First-principles data

Task: estimate the PBEsol result for a N substitutional on S (site 2 of 4) in a sheet of TaMo3S4Se4 (1 in 12).
Answer: energy of substitution 1.44 eV

Q: What does HSE06 give for DyAgTe2 in P-42_1m (remark: doubtful)?
A: The calculated band-gap energy is 1.51 eV.